First-principles data

crystal	space group	method	Fermi-level DOS including spin-orbit effects [per eV per atom]
tetragonal Hg4TeSeS2	I-42m, #121	r²SCAN+rVV10	0.00
Bi3As	R3m	r²SCAN+rVV10	0.09
monoclinic Ta2PdSe4S2	C2/m, #12	r²SCAN+rVV10	0.16
monoclinic Au2P2Se6	C2/m, #12	r²SCAN+rVV10	0.25